First-principles data

SnSi2Ge3 [P3m1] by DFT (PBEsol) => volume 24 Å³/atom
SnPbGe2Se4 [Pm] by DFT (PBEsol) => electron effective mass m* 0.25 m_e
SrBiSbO6(11-20) surface [P312], thickness t = 5.4 Å by DFT (PBEsol) => VBM depth below vacuum 6.6 eV
CoNiAs2 [Pnnm] by DFT (PBE) => electronic DOS in a window of about ±0.4 eV centered on the Fermi energy 0.664 states/eV per atom
rock-salt HfN [Fm-3m], (001) surface, 15.9 Å film by DFT (PBE) => electronic DOS in a window of about ±0.2 eV centered on the Fermi energy 0.322 states/eV per atom
FeNiGeSi [P2_1] by SevenNet-0 (machine-learned potential) (remark: without LO-TO splitting) => highest-frequency Γ mode without LO–TO splitting 375 cm^-1
rock salt YO by DFT (LDA) (remark: doubtful: it includes the strain energy of another functional's geometry) => formation enthalpy -3.3 eV atom⁻¹
L12 Cu3Pd by DFT (PBEsol) => electronic DOS in a window of about ±0.4 eV centered on the Fermi energy 0.368 states/eV per atom, mixing energy relative to Pd and Cu in the Fm-3m structure -98.10 meV per atom
MgAgAs-type YAuPb(110) surface, thickness t = 11.9 Å by DFT (r2SCAN) => electronic DOS in a window of about ±0.2 eV centered on the Fermi energy 0.373 states/eV per atom
In3GaN4 [Pm] by GFN1-xTB (tight binding) => modulus of rigidity (Hill average) 33.22 GPa, polycrystalline Young's modulus (Hill) 87.76 GPa, Poisson's ratio (Voigt–Reuss–Hill average) 0.321, empirical-model Hv 5.016 GPa, isotropic aggregate V_P 4.559 km s⁻¹, shear sound speed (polycrystalline) 2.342 km s⁻¹
alpha-cristobalite SiO2 [P4_32_12] by DFT (PBEsol) => formation enthalpy -2.9 eV atom⁻¹ [lab value: formation enthalpy = -909.5 kJ/mol (α-cristobalite, 298 K)]
RbAlSiO4 [P6_3], neutral silicon vacancy, 42-site supercell, all Δμ = 0 relative to the elemental phases by DFT (PBE) => E_f 15.7 eV